Computed values

crystal  symmetry  functional  remark  alloy formation enthalpy from the P3̄m1 parent compounds Lu₂O₃ and La₂O₃ [meV/atom]
LaLuO3  C2/m  PBEsol  doubtful: the cell and its end members may not have kept one structure  39.58